First-principles data

r²SCAN gives a Zn atom (neighbours O at 1.92, 1.97 and 2.07 Å; nearest metal Zn at 2.70 Å; 1.84 Å from the defect) at an O vacancy (charge +1; the missing O was bonded to 1 In and 2 Zn; nearest metals Zn at 1.8 Å, In at 2.1 Å, Zn at 2.5 Å, In at 3.5 Å and In at 3.5 Å) in amorphous In-Zn-O with In:Zn = 2:1 (remark: not checked against measurements; a learned potential made the glass; the isotropic part lacks core polarization; this form is never the stable one in HSE06) an isotropic ⁶⁷Zn hyperfine coupling of 174 MHz, a principal ⁶⁷Zn hyperfine value (smallest in size) of 162 MHz, a principal ⁶⁷Zn hyperfine value (middle in size) of 167 MHz and a principal ⁶⁷Zn hyperfine value (largest in size) of 194 MHz.
HSE06 on r2SCAN geometries predicts that the metal with the most spin at an O vacancy holding one H (charge 0; with one electron trapped on metals) in amorphous Ga-Zn-O with Ga:Zn = 1:5 (remark: not checked against measurements; a learned potential made the glass; the isotropic part lacks core polarization; such forms are almost never the stable ones; most sites may ionize in a larger cell) has an isotropic ⁶⁷Zn hyperfine coupling (mean over 5 sites where that is Zn) of 414 MHz, an isotropic ⁶⁷Zn hyperfine coupling (lowest of 5 sites where that is Zn) of 351 MHz, an isotropic ⁶⁷Zn hyperfine coupling (highest of 5 sites where that is Zn) of 561 MHz and a scatter (1σ) of the isotropic ⁶⁷Zn hyperfine coupling (over 5 sites where that is Zn) of 86 MHz.
r²SCAN gives a Zn atom (neighbours O at 1.98, 2.00, 2.02 and 2.07 Å; nearest metal Zn at 2.71 Å; 1.96 Å from the defect) at an O vacancy (charge +1; the missing O was bonded to 1 In, 1 Ga and 2 Zn; nearest metals Ga at 1.9 Å, In at 2.0 Å, Zn at 2.0 Å, Zn at 2.8 Å and Zn at 2.9 Å) in amorphous In-Ga-Zn oxide (In:Ga:Zn = 5:1:6) (remark: not checked against measurements; a learned potential made the glass; it may ionize in a larger cell; the isotropic part lacks core polarization; this form is never the stable one in HSE06) an isotropic ⁶⁷Zn hyperfine coupling of 31.2 MHz, a principal ⁶⁷Zn hyperfine value (smallest in size) of 27.4 MHz, a principal ⁶⁷Zn hyperfine value (middle in size) of 28.8 MHz and a principal ⁶⁷Zn hyperfine value (largest in size) of 37.3 MHz.
HSE06 on r2SCAN geometries predicts that a Zn atom (neighbours O at 1.97, 2.01, 2.01 and 2.05 Å; H at 1.76 Å; nearest metal Zn at 2.97 Å; 1.76 Å from the defect) at interstitial H (charge 0; as H on metal; nearest metals Zn at 1.8 Å, Zn at 2.4 Å, Zn at 2.4 Å, Zn at 2.7 Å and Zn at 3.1 Å) in amorphous In-Ga-Zn oxide (In:Ga:Zn = 1:1:2) (remark: a learned potential made the glass; the isotropic part lacks core polarization; this form is never the stable one in HSE06) has an isotropic ⁶⁷Zn hyperfine coupling of -54.8 MHz, a principal ⁶⁷Zn hyperfine value (smallest in size) of -36.8 MHz, a principal ⁶⁷Zn hyperfine value (middle in size) of -58.9 MHz and a principal ⁶⁷Zn hyperfine value (largest in size) of -68.6 MHz.
LAK on r2SCAN geometries gives a Zn atom (neighbours O at 1.96, 1.98, 2.00 and 2.21 Å; nearest metal Ga at 2.88 Å; 2.46 Å from the defect) at an O vacancy (charge +1; the missing O was bonded to 2 Ga and 1 Zn; nearest metals Ga at 1.7 Å, Zn at 1.9 Å, Zn at 2.5 Å, Ga at 3.2 Å and Zn at 3.6 Å) in amorphous Ga-Zn-O with Ga:Zn = 1:2 (remark: not checked against measurements; a learned potential made the glass; the isotropic part lacks core polarization; this form is never the stable one in HSE06) an isotropic ⁶⁷Zn hyperfine coupling of 6.9 MHz, a principal ⁶⁷Zn hyperfine value (smallest in size) of 5.1 MHz, a principal ⁶⁷Zn hyperfine value (middle in size) of 5.6 MHz and a principal ⁶⁷Zn hyperfine value (largest in size) of 10.1 MHz.
HSE06 on r2SCAN geometries predicts that a Zn atom (neighbours O at 1.95, 2.02, 2.06 and 2.08 Å; H at 1.74 Å; nearest metal Ga at 2.79 Å; 1.74 Å from the defect) at interstitial H (charge 0; as H on metal; nearest metals Zn at 1.7 Å, Zn at 1.8 Å, Zn at 2.1 Å, Ga at 3.3 Å and Ga at 3.5 Å) in amorphous Ga-Zn-O with Ga:Zn = 2:1 (remark: a learned potential made the glass; the isotropic part lacks core polarization; this form is never the stable one in HSE06) has an isotropic ⁶⁷Zn hyperfine coupling of -77.9 MHz, a principal ⁶⁷Zn hyperfine value (smallest in size) of -65.7 MHz, a principal ⁶⁷Zn hyperfine value (middle in size) of -73.5 MHz and a principal ⁶⁷Zn hyperfine value (largest in size) of -94.4 MHz.
LAK on r2SCAN geometries predicts that a Zn atom (neighbours O at 1.93, 1.96 and 1.98 Å; nearest metal Ga at 2.91 Å; 2.03 Å from the defect) at an O vacancy (charge +1; the missing O was bonded to 2 Ga and 1 Zn; nearest metals Ga at 1.9 Å, Zn at 2.0 Å, Ga at 2.2 Å, Ga at 3.7 Å and Zn at 3.9 Å) in a-In–Ga–Zn–O with cation ratio In:Ga:Zn = 1:3:2 (remark: not checked against measurements; a learned potential made the glass; the isotropic part lacks core polarization; this form is never the stable one in HSE06) has an isotropic ⁶⁷Zn hyperfine coupling of 104 MHz, a principal ⁶⁷Zn hyperfine value (smallest in size) of 96.0 MHz, a principal ⁶⁷Zn hyperfine value (middle in size) of 99.0 MHz and a principal ⁶⁷Zn hyperfine value (largest in size) of 116 MHz.
r²SCAN predicts that a Zn atom (neighbours O at 1.95, 1.96, 1.97 and 2.08 Å; nearest metal Ga at 3.09 Å; 4.89 Å from the defect) at an O vacancy (charge +1; the missing O was bonded to 1 Ga and 3 Zn; nearest metals Ga at 1.8 Å, Zn at 2.1 Å, Zn at 2.7 Å, Ga at 2.8 Å and Zn at 3.1 Å) in amorphous Ga-Zn-O with Ga:Zn = 1:1 (remark: not checked against measurements; a learned potential made the glass; the isotropic part lacks core polarization; this form is never the stable one in HSE06) has an isotropic ⁶⁷Zn hyperfine coupling of 11.9 MHz, a principal ⁶⁷Zn hyperfine value (smallest in size) of 11.0 MHz, a principal ⁶⁷Zn hyperfine value (middle in size) of 11.2 MHz and a principal ⁶⁷Zn hyperfine value (largest in size) of 13.5 MHz.
HSE06 on r2SCAN geometries gives a Zn atom (neighbours O at 1.95, 1.98, 2.07 and 2.11 Å; H at 1.69 Å; nearest metal Zn at 2.72 Å; 1.69 Å from the defect) at interstitial H (charge 0; as H on metal; nearest metals Zn at 1.7 Å, Ga at 2.2 Å, Zn at 2.8 Å, Ga at 2.8 Å and Ga at 3.0 Å) in non-crystalline InGaZnO4 (remark: a learned potential made the glass; the isotropic part lacks core polarization; this form is never the stable one in HSE06) an isotropic ⁶⁷Zn hyperfine coupling of -64.1 MHz, a principal ⁶⁷Zn hyperfine value (smallest in size) of -47.2 MHz, a principal ⁶⁷Zn hyperfine value (middle in size) of -62.7 MHz and a principal ⁶⁷Zn hyperfine value (largest in size) of -82.2 MHz.
LAK on r2SCAN geometries predicts that a Zn atom (neighbours O at 1.86 and 1.89 Å; nearest metal Zn at 2.65 Å; 2.22 Å from the defect) with the most spin in its sphere at an O vacancy holding one H (charge 0; as H on metal; the missing O was bonded to 1 In and 3 Zn; nearest metals Zn at 2.0 Å, Zn at 2.2 Å, Zn at 2.3 Å, In at 2.4 Å and Zn at 2.7 Å) in amorphous In-Zn-O with In:Zn = 1:2 (remark: not checked against measurements; a learned potential made the glass; it may ionize in a larger cell; the isotropic part lacks core polarization; this form is never the stable one in HSE06) has an isotropic ⁶⁷Zn hyperfine coupling of 285 MHz, a principal ⁶⁷Zn hyperfine value (smallest in size) of 271 MHz, a principal ⁶⁷Zn hyperfine value (middle in size) of 278 MHz and a principal ⁶⁷Zn hyperfine value (largest in size) of 305 MHz.
r²SCAN predicts that a Zn atom (neighbours O at 1.90, 1.92, 1.96 and 2.40 Å; nearest metal Ga at 2.96 Å; 4.17 Å from the defect) at an O vacancy holding one H (charge 0; as H on metal; the missing O was bonded to 2 Ga and 1 Zn; nearest metals Ga at 1.8 Å, Zn at 2.0 Å, Ga at 2.4 Å, Zn at 2.5 Å and Zn at 3.1 Å) in amorphous In-Ga-Zn oxide (In:Ga:Zn = 1:3:6) (remark: not checked against measurements; a learned potential made the glass; it may ionize in a larger cell; the isotropic part lacks core polarization; this form is never the stable one in HSE06) has an isotropic ⁶⁷Zn hyperfine coupling of 17.0 MHz, a principal ⁶⁷Zn hyperfine value (smallest in size) of 16.1 MHz, a principal ⁶⁷Zn hyperfine value (middle in size) of 16.5 MHz and a principal ⁶⁷Zn hyperfine value (largest in size) of 18.5 MHz.
LAK on r2SCAN geometries gives a Zn atom (neighbours O at 2.06, 2.06, 2.07, 2.11 and 2.12 Å; H at 2.13 Å; nearest metal Zn at 2.77 Å; 2.13 Å from the defect) at interstitial H (charge 0; as H on metal; nearest metals Zn at 1.7 Å, Zn at 2.1 Å, Zn at 2.8 Å, Zn at 3.0 Å and Zn at 3.1 Å) in amorphous In-Zn oxide (In:Zn = 1:3) (remark: a learned potential made the glass; the structure isn't a minimum in HSE06; the isotropic part lacks core polarization; this form is never the stable one in HSE06) an isotropic ⁶⁷Zn hyperfine coupling of -17.1 MHz, a principal ⁶⁷Zn hyperfine value (smallest in size) of -13.8 MHz, a principal ⁶⁷Zn hyperfine value (middle in size) of -17.6 MHz and a principal ⁶⁷Zn hyperfine value (largest in size) of -19.9 MHz.
r²SCAN gives a Zn atom (neighbours O at 1.86, 1.93, 2.00 and 2.06 Å; nearest metal In at 2.93 Å; 4.37 Å from the defect) at interstitial H (charge 0; as H on metal; nearest metals Zn at 1.7 Å, Zn at 1.7 Å, In at 2.8 Å, Zn at 3.0 Å and In at 3.0 Å) in amorphous In-Zn-O with In:Zn = 1:5 (remark: a learned potential made the glass; the structure isn't a minimum in HSE06; the isotropic part lacks core polarization; this form is never the stable one in HSE06) an isotropic ⁶⁷Zn hyperfine coupling of -38.4 MHz, a principal ⁶⁷Zn hyperfine value (smallest in size) of -28.3 MHz, a principal ⁶⁷Zn hyperfine value (middle in size) of -35.3 MHz and a principal ⁶⁷Zn hyperfine value (largest in size) of -51.5 MHz.
HSE06 on r2SCAN geometries predicts that a Zn atom (neighbours O at 1.90, 1.97 and 2.02 Å; nearest metal Zn at 2.73 Å; 1.57 Å from the defect) with the most spin in its sphere at an O vacancy (charge +1; the missing O was bonded to 1 In and 3 Zn; nearest metals Zn at 1.6 Å, Zn at 1.9 Å, In at 2.5 Å, Zn at 3.2 Å and Zn at 3.5 Å) in amorphous In-Ga-Zn oxide (In:Ga:Zn = 2:1:2) (remark: not checked against measurements; a learned potential made the glass; the isotropic part lacks core polarization; this form is never the stable one in HSE06) has an isotropic ⁶⁷Zn hyperfine coupling of 327 MHz, a principal ⁶⁷Zn hyperfine value (smallest in size) of 314 MHz, a principal ⁶⁷Zn hyperfine value (middle in size) of 317 MHz and a principal ⁶⁷Zn hyperfine value (largest in size) of 350 MHz.